Calculated properties

At the binary-encounter-Bethe (BEB) theory on G0W0 levels//ωB97X-D3(BJ) level, gaseous TiI (name: titanium monoiodide) (remark: not checked against measurements) shows a total ionization cross section at an incident electron energy of 50 eV of 11.0 Å², a total ionization cross section at an incident electron energy of 70 eV of 10.9 Å², a total ionization cross section at an incident electron energy of 100 eV of 10.0 Å², a total ionization cross section at an incident electron energy of 200 eV of 7.52 Å², a total ionization cross section at an incident electron energy of 500 eV of 4.26 Å² and a total ionization cross section at an incident electron energy of 1000 eV of 2.55 Å².
According to RPBE//rev-vdW-DF2, C$_2$H$_4$ on Al/Rh-terminated RhAl(110) with 11.9 preadsorbed Al atoms/nm² (surface cell area 1.01 nm²) (remark: the same calculation in rev-vdW-DF2 missed its lab check on clean surfaces) has an adsorbate binding energy (negative = attractive) of -0.38 eV and a coverage-induced change in adsorption energy from the clean surface (positive if weaker) of 0.07 eV.